Q: What does r2SCAN give for monoclinic ordered MgGe$_{0.5}$Si$_{0.5}$O$_3$ (space group Cc) (uniaxial [001] strain of -2.4%)?
A: The computed bandgap is 4.17 eV.